{"compound": "tantalum disilicide", "space_group": "P6222", "system": "Ir impurity, rich limits from the elemental reference phases or the onset of spontaneous vacancy formation, neglecting secondary compound phases", "method": "optB86b-vdW on r2SCAN geometries", "remark": "not checked against measurements", "equilibrium activation energy of diffusion as an interstitial, from its most stable site (Ta-rich) [eV]": 4.28, "equilibrium activation energy of diffusion as an interstitial, from its most stable site (Si-rich) [eV]": 4.55}
{"compound": "a-InGaZnO (In:Ga:Zn = 5:1:3)", "system": "O atom (bonded to 4 In; 2.89 Å from the defect) at an O vacancy (charge 0; the missing O was bonded to 2 In and 2 Zn; nearest metals Zn at 1.6 Å, Zn at 1.7 Å, In at 2.0 Å, In at 2.3 Å and Ga at 3.3 Å)", "method": "LAK on r2SCAN geometries", "remark": "such values missed their lab check; a learned potential made the glass; the structure isn't a minimum in HSE06", "quadrupole coupling C_Q of ¹⁷O [MHz]": 2.96}
{"compound": "cyclopentadienyl tris(dimethylamido)zirconium on clean Ti(0001)", "system": "molecular adsorption, coverage 0.84 nm⁻²", "method": "r2SCAN+rVV10", "remark": "partly dissociated, with a bond stretched by over 18%; may include a change of the slab's magnetic state; the slab's magnetism is unchecked; the slab's magnetism is probably much exaggerated; at best metastable, as a reacted form is lower in r2SCAN+rVV10", "shortest bond from adsorbate Zr to surface Ti [Å]": 2.79, "shortest bond from adsorbate N to surface Ti [Å]": 2.20, "shortest bond from adsorbate H to surface Ti [Å]": 2.12, "largest change in Zr-C bond length on adsorption [Å]": 2.459, "largest change in Zr-N bond length on adsorption [Å]": 0.309}
{"compound": "aqueous oxidation of the Si-H bond of Si(CH3)3-H (a cluster model of hydrogen-rich SiC or SiCO) by HO2⁻", "system": "3 extra explicit H2O, [etchant] = 1 M, multistep oxidation pathway", "method": "ωB97M-V/SMD//B3LYP-D4", "remark": "this method missed its lab check", "electronic energy of the reactant complex relative to the separated reactants [kJ/mol]": -22.0, "electronic energy of the first transition state relative to the separated reactants (Si-O forms and H transfer) [kJ/mol]": 49.5, "electronic energy of the first intermediate relative to the separated reactants (adduct) [kJ/mol]": 31.0, "electronic energy of the second transition state relative to the separated reactants (Si-H breaks) [kJ/mol]": 44.0, "electronic energy of the second intermediate relative to the separated reactants (with the bond broken and a new group on the center) [kJ/mol]": -10.7, "electronic energy of the third transition state relative to the separated reactants (H-O forms and O-O breaks) [kJ/mol]": 72.7}
{"compound": "V_O near the a-Al2O3/1L-WSe2 interface", "system": "1.7 Å deep in the a-Al2O3 layer measured from interface 1, bonded to 3 Al", "method": "HSE06+D3(BJ)", "remark": "one site in one model; one charge is only metastable; this method missed its lab check; includes rebonding", "vertical level above valence band of monolayer WSe2 (charge +1 to 0) [eV]": 1.63, "relaxation energy after the vertical transition (charge +1 to 0) [eV]": 1.71, "mass-weighted displacement ΔQ between the charge states (+1/0) [amu^½ Å]": 7.1}
{"compound": "Al(EtCp)Cl adsorbed on Al-terminated NiAl(100)", "method": "r2SCAN+rVV10//rev-vdW-DF2", "remark": "the same calculation in rev-vdW-DF2 missed its lab check; an adsorbate's ring lies on the surface, and has nearly left its metal; some starts fell apart, so it may be short-lived", "formation energy (against Al(s), CH4(g), HCl(g) and H2(g)) [eV]": 4.12}
{"compound": "a free-standing (-111) film of 6 cation layers cut from monoclinic (P21/c) Hf0.5Zr0.5O2", "system": "Hf and Zr in alternate planes, bare, doped with 2 Sm for Hf and 1 O vacancy per 44 Å² cell, dopants in the outermost cation layer", "method": "r2SCAN+rVV10", "remark": "not checked against measurements", "mean effective coordination number of Sm": 5.45, "mean bond length of Sm [Å]": 2.301, "mean Bader charge of Sm [e]": 2.12, "shortest distance from Sm to Sm [Å]": 3.55, "shortest distance from Sm to O vacancy [Å]": 2.06, "mean change in the bond vectors far from the dopants [Å]": 0.01}
{"compound": "amorphous In-Ga-Zn oxide (In:Ga:Zn = 1:3:6)", "system": "O atom (bonded to 2 Ga and 1 Zn; to 2 Ga and 2 Zn without the defect; 2.70 Å from the defect) at interstitial H (charge -1; as a hydroxyl; nearest metals Zn at 2.4 Å, Ga at 2.4 Å, Ga at 2.6 Å, Ga at 2.8 Å and Zn at 3.1 Å)", "method": "r²SCAN", "remark": "not checked against measurements; a learned potential made the glass; metals trap two of the electrons, and in HSE06 such forms are almost never as stable as charge +1; without the cell's charged background, about 0.2 eV higher per unit of positive charge; with the core hole its sign may differ", "initial-state O 1s binding-energy shift (relative to its element's mean in the defect-free film) [eV]": 0.09, "initial-state O 1s binding-energy shift (relative to the same atom without the defect) [eV]": -0.96}
{"compound": "the reaction Ti(CH3)Cl3* → Ti(CH3)Cl2* + Cl* on Si-terminated C54-TiSi2(111) precovered with 8.8 CH3 per nm²", "system": "1.36 nm² cell", "method": "optB88-vdW//rev-vdW-DF2", "remark": "the same calculation in rev-vdW-DF2 missed its lab check on clean surfaces' barriers; the barrier may be too high, as the path starts above the reactants' lowest state; the surface itself rearranges; the layer rearranges into a higher form than its reference, and a lower one may exist; may include a further rebuilding of the surface", "energy of the transition state relative to the gas-phase reactant [eV]": 1.58}
{"compound": "amorphous indium gallium oxide with an atomic In:Ga ratio of 1:5", "system": "O atom (bonded to 1 In and 2 Ga; 3.16 Å from the defect) at an O vacancy (charge 0; the missing O was bonded to 1 In and 2 Ga; nearest metals In at 1.4 Å, Ga at 1.5 Å, Ga at 2.5 Å, In at 3.4 Å and Ga at 3.6 Å)", "method": "LAK on r2SCAN geometries", "remark": "such values missed their lab check; a learned potential made the glass", "quadrupole coupling C_Q of ¹⁷O [MHz]": 5.67}
{"compound": "clean Ge(100) surface with the p(2×2) buckled-dimer reconstruction", "system": "recoil ejection of Ge from the surface, kick 50° from the outward normal at a random open azimuth to the outermost Ge, which has 3 Ge–Ge bonds to the surface, 1.28 nm² cell at 0 K", "method": "r²SCAN", "remark": "on a coarse k-mesh that may miss the band edges", "calculated band gap of the slab (before the kick) [eV]": 0.43}
{"compound": "Mo in place of one Al atom in the top plane of the Al/Ru-terminated RuAl(110) surface", "method": "RPBE on rescaled rev-vdW-DF2 geometries", "remark": "the same calculation in rev-vdW-DF2 missed its lab check on pure metals", "substitution energy (Mo taken from solid Mo, Al returned to solid Al) [eV]": 1.03, "segregation energy (from the like site 4.2 Å deep, negative if this site is favored) [eV]": 0.46}
{"compound": "a single Zn adatom on bare AlN(10-10)", "method": "transition-state theory on PBEsol with r2SCAN+rVV10's prefactor", "remark": "the same calculation in r2SCAN+rVV10 missed its lab check on barriers", "rate per path of hopping in the second easiest direction (25 °C) [s⁻¹]": 1.4, "rate per path of hopping in the second easiest direction (100 °C) [s⁻¹]": 660, "rate per path of hopping in the second easiest direction (250 °C) [s⁻¹]": 710000, "rate per path of hopping in the second easiest direction (400 °C) [s⁻¹]": 3.4e+07}
{"compound": "4H-silicon carbide", "system": "vanadium dopant on a Si site paired with a Ga dopant on a Si site, hk configuration on Si sites, total magnetic moment 0 μ_B for q = 0 and 1 μ_B for q = -1", "method": "r²SCAN", "remark": "such barriers missed their lab check, and real ones can be far lower", "classical capture barrier from the configuration-coordinate curves (electron capture at charge 0) [eV]": 0.57, "Marcus capture barrier (electron capture at charge 0) [eV]": 0.56, "classical capture barrier from the configuration-coordinate curves (hole capture at charge -1) [eV]": 1.14, "Marcus capture barrier (hole capture at charge -1) [eV]": 1.02}
{"compound": "the reaction CuI* → Cu* + I* on Al/Cu-terminated η2-CuAl(001) (axes b < c < a)", "method": "harmonic transition-state theory on r2SCAN+rVV10//rev-vdW-DF2", "remark": "the same calculation in rev-vdW-DF2 missed its lab check on barriers; the saddle has no imaginary mode on a rigid slab", "log10 of the forward rate constant in s⁻¹ (200 °C)": 5.7, "log10 of the forward rate constant in s⁻¹ (300 °C)": 6.8, "log10 of the forward rate constant in s⁻¹ (400 °C)": 7.6, "log10 of the backward rate constant in s⁻¹ (300 °C, per site at unit coverages)": 11.3, "log10 of the reaction probability per collision from the gas (300 °C)": 0.0}
{"compound": "bixbyite indium oxide", "space_group": "Ia-3", "system": "nearest-neighbor Si_In–N_O pair, charge +4, C1 symmetry, local vibrational mode: the 2nd highest of 6 found about its light atoms, mainly a stretch of O-Si", "method": "r²SCAN", "remark": "its lab check passed, but had no case like this; the defect has a further local mode, which wasn't calculated", "isotope shift of the harmonic wavenumber (³⁰Si in place of ²⁸Si at the defect's Si) [cm-1]": -13.5, "isotope shift of the harmonic wavenumber (¹⁸O in place of ¹⁶O at an O 1.61 Å from the defect's Si) [cm-1]": -23.9}
{"compound": "amorphous indium zinc oxide with an atomic In:Zn ratio of 1:5", "system": "O atom (bonded to 4 Zn; 3.11 Å from the defect) at an O vacancy with one H 2.6 Å away (charge +1; as H on metal; the missing O was bonded to 1 In and 3 Zn; the metals nearest to the vacant site are Zn at 2.4 Å, Zn at 2.6 Å, Zn at 2.7 Å, In at 2.9 Å and Zn at 3.1 Å)", "method": "HSE06 on r2SCAN geometries", "remark": "such values missed their lab check; a learned potential made the glass; includes a lasting rearrangement of the glass", "quadrupole coupling C_Q of ¹⁷O [MHz]": -2.57}
{"compound": "amorphous ZnSnO3", "system": "reaction Sn-O + H2 → Sn-H + H-O of one molecule with one Sn-O bond, at one 2.09 Å bond picked as typical, with the attacked Sn bonded to 6 O, and the leaving O to 2 Sn and 1 Zn at angles of 98° and 108° to the bond", "method": "rev-vdW-DF2 on r2SCAN+rVV10 geometries", "remark": "barely checked against measurements; a learned potential made the glass; other bonds change too; probably about 0.2 eV too low, to judge by coupled cluster on molecules; the search is unsure in glasses with a metal; reducing the cations instead may be far more favourable", "transition-state energy (relative to the free gas and the empty glass) [eV]": 2.04, "activation barrier (from the molecule's lowest state beside the bond) [eV]": 1.19}
{"compound": "dissociation of adsorbed HCOOH into adsorbed CHOH and O on CH3-precovered Ru(0001) (5.9 CH3 per nm²)", "system": "lateral cell area: 1.02 nm²", "method": "harmonic transition-state theory on r2SCAN+rVV10//rev-vdW-DF2", "remark": "the same calculation in rev-vdW-DF2 missed its lab check on clean surfaces' barriers", "log10 of the forward rate constant in s⁻¹ (200 °C)": 2.6, "log10 of the forward rate constant in s⁻¹ (300 °C)": 4.2, "log10 of the forward rate constant in s⁻¹ (400 °C)": 5.4}
{"compound": "gallium vacancy in the vicinity of the interface between a pseudomorphic Al0.25Ga0.75N layer and GaN(0001)", "system": "4.2 Å inside GaN from its N-polar (000-1) interface with Al0.25Ga0.75N (interface 2), bonded to 4 N", "method": "TASK", "remark": "one site in one model; one charge is only metastable; the defect moves or rebonds away from this site; a broken-symmetry spin state; the same calculation in HSE06 missed its lab check", "transition level above valence band of GaN (+2/+1) [eV]": -0.35}
{"compound": "clean (10-10) surface of GaN", "system": "C atom (bonded to H and 2 C; C-C 1.39 Å) of intact adsorbed pyridine, adsorption density 1.01 nm⁻²", "method": "HSE06 ΔSCF on r2SCAN+rVV10 geometries", "remark": "its lab check passed, but had no case like this; less sure, as electrons probably drifted into a level that the hole pulls down", "core-level C 1s binding energy (from the vacuum level of the adsorbate-free surface, calibrated to one measured line) [eV]": 291.33}
{"compound": "amorphous InGaZnO4 of low density (5.53 g/cm³)", "system": "In atom (with a share of the trapped electrons; neighbours O at 2.08, 2.26, 2.28, 2.37 and 2.38 Å; nearest metal Ga at 2.72 Å; 1.91 Å from the defect) at an O vacancy (charge 0; the missing O was bonded to 2 In and 2 Ga; nearest metals Ga at 1.8 Å, In at 1.9 Å, Ga at 2.4 Å, In at 2.6 Å and Ga at 3.4 Å)", "method": "HSE06 ΔSCF on r2SCAN geometries", "remark": "not checked against measurements; a learned potential made the glass", "core-level In 3d binding-energy shift (relative to its element's mean in the defect-free film) [eV]": -0.46}
{"compound": "fluorinated monoclinic HfO2(-111) at a coverage of 18.3 F nm⁻²", "system": "one impact of a neutral 75 eV Ar atom, θ = 0°, impact point 0.1 Å from the uppermost Hf atom, impact parameter 0.54 Å to an F at +1.8 Å and 0.10 Å to an Hf at 0 Å relative to the top, Ts = 0 K", "method": "r2SCAN molecular dynamics", "remark": "not checked against measurements; one trajectory, not a mean", "kinetic energy of the reflected Ar [eV]": 17.08, "share of its energy that the reflected Ar keeps [%]": 22.8, "kinetic energy of the F ejected from the front [eV]": 12.35, "exit angle of the F ejected from the front (from the normal) [degrees]": 51, "exit angle of the reflected Ar (from the normal) [degrees]": 58, "scattering angle of the reflected Ar (from its incident direction) [degrees]": 122}
{"compound": "the aqueous oxidation of the Si-Ge bond of SiH2(OH)-GeH3 (a cluster model of SiGe) by ClO⁻", "system": "3 further explicit waters, etchant at 1 mol/L, an alternative to the lowest path found, multistep oxidation", "method": "ωB97M-V/C-PCM//B3LYP-D4", "remark": "this method missed its lab check; only the oxidant's O transfer was searched, and its Cl transfer may be much faster; ωB97M-V's barriers for Ge and SiGe are far above those from measured etch rates", "Gibbs energy barrier at 25 °C (largest rise from the reactants or any minimum reached first) [kJ/mol]": 33.9}
{"compound": "a-InGaZnO (In:Ga:Zn = 3:2:1)", "system": "O atom (bonded to 1 In, 1 Ga and 1 Zn; to 1 In, 1 Ga and 2 Zn without the defect; 1.85 Å from the defect) at interstitial H (charge +1; as a hydroxyl; nearest metals Zn at 2.4 Å, In at 2.6 Å, Zn at 2.8 Å, Ga at 3.2 Å and Ga at 3.4 Å)", "method": "LAK on r2SCAN geometries", "remark": "such values missed their lab check; a learned potential made the glass", "quadrupole coupling C_Q of ¹⁷O [MHz]": 3.82}
{"compound": "OH⁻ cleavage of Si-C in SiF3-CH2F(aq), a cluster model of a low-κ film as made or after plasma", "system": "3 additional explicit water molecules, 1 M etchant, associative mechanism", "method": "LC-ωPBE-D3(BJ)/SMD//B3LYP-D4", "remark": "this method missed its lab check", "Gibbs energy of the reactant complex relative to the separated reactants (25 °C) [kJ/mol]": 31.7, "Gibbs energy of the intermediate relative to the separated reactants (adduct, 25 °C) [kJ/mol]": -78.1, "Gibbs energy of the second transition state relative to the separated reactants (Si-O forms, Si-C breaks and H transfer, 25 °C) [kJ/mol]": 59.1, "Gibbs energy of the product complex relative to the separated reactants (25 °C) [kJ/mol]": -177.6}
{"compound": "adsorbate-free Rh(111)", "system": "band of the N-N stretch of NH2 bonded to N and Rh (mixed with the wag of NH2 bonded to N and Rh; one mode per cell) at the reacting site after the step N2H4 → NHNH2* + H* (N2H4 dissociates at a bond to H), A_cell = 1.0 nm²", "method": "r2SCAN+rVV10", "remark": "the product may have lower forms", "mean length of the stretching bonds [Å]": 1.442, "Cartesian force constant between the bond's two atoms (along the bond) [eV/Å²]": 17.0, "share of the named motion in the band [%]": 68}
{"compound": "intermediate 2 of the WO2(OH)-OWO2OH + HF2⁻ reaction in water (W–O scission, cluster model of WO3)", "system": "2 further explicit waters, etchant at 1 mol/L, a path on which the metal first binds the new group; at this point: with the bond whole and a new group other than water on the metal", "method": "B3LYP-D4/C-PCM", "W-O distance (bond to the leaving group) [Å]": 1.904}
{"compound": "an adatom of Ni on the Se face on free-standing monolayer WSSe (Janus 2H)", "method": "HSE06", "remark": "such sites, shapes and spins missed their lab check", "height of the Ni atom above the sheet's outer atomic plane (charge 0) [Å]": 1.00, "Bader charge of the Ni atom (charge 0) [e]": 0.13, "net spin moment (charge -1) [μB]": 1, "distance from the Ni atom to its nearest neighbour, Se (charge -1) [Å]": 2.20, "height of the Ni atom above the sheet's outer atomic plane (charge -1) [Å]": 1.06, "Bader charge of the Ni atom (charge -1) [e]": 0.03}
{"compound": "hydroxylated α-Al2O3(1-102), with 4.1 terminal OH and 4.1 bridging OH per nm²", "system": "surface Al atom (bonded to 5 O, and to O of the adsorbate; 1.7 Å below the adsorbate-free surface's top heavy atom) beside intact adsorbed acetic acid, coverage 0.82 per nm²", "method": "HSE06 ΔSCF on r2SCAN+rVV10 geometries", "remark": "its calibration, in a metal, may not carry over; a bond of the surface opens", "core-level Al 2p3/2 binding energy (from the vacuum level of the adsorbate-free surface, calibrated to one measured line) [eV]": 78.88}
{"compound": "amorphous indium gallium oxide with an atomic In:Ga ratio of 1:2", "system": "O atom (bonded to 1 In and 2 Ga; 1.82 Å from the defect) at interstitial H (charge -1; as a hydroxyl; nearest metals Ga at 2.4 Å, Ga at 2.6 Å, In at 2.6 Å, Ga at 2.7 Å and In at 3.0 Å)", "method": "LAK on r2SCAN geometries", "remark": "such values missed their lab check; a learned potential made the glass; metals trap two of the electrons, and in HSE06 such forms are almost never as stable as charge +1", "quadrupole coupling C_Q of ¹⁷O [MHz]": 3.09}
{"compound": "ordered Hf0.5Zr0.5O2", "space_group": "Pc", "system": "nearest-neighbor H_i–F_O pair, O site, CN = 1 Hf + 2 Zr, ⟨d⟩ = 2.11 Å, M = 1 μB (q = -1) and 0 μB (q = -2)", "method": "HISS", "remark": "one charge is never the lowest (negative U); such values missed their lab check", "relaxation energy (charge -1, from the geometry of charge -2) [eV]": 1.51}